Q: What does DFT-PBEsol give for monoclinic In2GeSnO7 (space group Cm)?
A: The computed smallest direct gap is 1.746 eV.

Task: estimate the WC result for perovskite yttrium chromite (-1.5% biaxial strain in the (001) plane, other dimensions held) (remark: not the ground state).
Answer: net magnetic moment μ 0.60 Bohr magnetons per atom

Task: estimate the rVV10 result for monoclinic ordered W0.25Mo0.75O3 (space group Pm) (-2.4% biaxial strain in the (001) plane) (remark: without LO-TO splitting).
Answer: highest-frequency Γ mode without LO–TO splitting 1014 cm-1

Task: estimate the DFT-PBEsol result for trigonal ScCu2AlO4 (space group P-3m1) (on the lattice of ScCu2GaO4).
Answer: lowest optical phonon frequency at Γ (imaginary shown as negative) 60.99 cm-1, average electronic part of the relative permittivity 5.755, mean long-wavelength refractive index 2.399 and Δn (ne − no) -0.224

Q: What does SevenNet-l3i5 (machine-learned potential) give for Hf4AlN3 (space group P63/mmc) (remark: without LO-TO splitting)?
A: The highest-frequency Γ mode without LO–TO splitting is 442 cm-1.

Task: estimate the DFT-r2SCAN result for 211 MAX phase Zr2AlC.
Answer: ΔHf -0.78 eV per atom

Task: estimate the DFT-PBE result for monoclinic ordered AlP0.5As0.5 (space group Cm) (+0.8% biaxial strain in the (001) plane).
Answer: harmonic mean of the directional hole effective masses 0.298 m₀, strain energy 1.424 meV atom⁻¹ and avg. in-plane stress (+ = tension) 1.304 GPa

Q: What does PET-OMat-S (machine-learned potential) give for cubic selenium (space group Pm-3m) (remark: doubtful: it includes the strain energy of another functional's geometry)?
A: The energy relative to the P3121 phase is 155.8 meV atom⁻¹.

Q: What does PBE+D3(BJ) give for orthorhombic AlB3N4 (space group Imm2)?
A: The cell parameter a is 2.640 Å, the b is 12.67 Å, the c lattice constant is 4.707 Å, the density is 2.434 g/cm³ and the average distance from each atom to its closest neighbor is 1.500 Å.

Task: estimate the GW (G₀W₀@PBE) result for monoclinic sodium hydroxide.
Answer: computed VBM–CBM gap 5.93 eV

Q: What does GLLB-SC give for Tl2SnCl6 (space group Fm-3m) (-2.4% biaxial strain in the (001) plane)?
A: The computed VBM–CBM gap is 4.26 eV.

Q: What does LAK give for tetragonal Li2VSe2 (space group P-4m2) (spins alternating (110) planes)?
A: The DOS within ~0.4 eV of EF is 0.496 states/eV per atom and the maximum spin magnetic moment on a single atom is 2.246 μB.

Q: What does PET-OMat-S (machine-learned potential) give for rhombohedral InGa2Al2Sb5 (space group R3m)?
A: The elastic stiffness c44 is 21.98 GPa.

Task: estimate the GFN1-xTB (tight binding) result for tetragonal InGa5Al2N8 (space group I-4m2) (+1% biaxial strain in the (001) plane).
Answer: strain energy 1.097 meV atom⁻¹ and avg. in-plane stress (+ = tension) 1.322 GPa

Q: What does DFT-PBEsol give for monoclinic Ta3SbN4O4 (space group Cm) (remark: doubtful)?
A: The me* is 0.94 m₀.

Q: What does MACE-MPA-0 (machine-learned potential) give for tetragonal Sr3Zr2RuO9 (space group P4/mmm)?
A: The elastic stiffness c44 is 63.72 GPa, the Poisson's ratio νH in the Hill approximation is 0.282, the vL (polycrystal) is 6.920 km s⁻¹, the speed of sound (shear waves, polycrystal) is 3.813 km s⁻¹ and the elastic-constant Debye temperature TD is 523.1 K.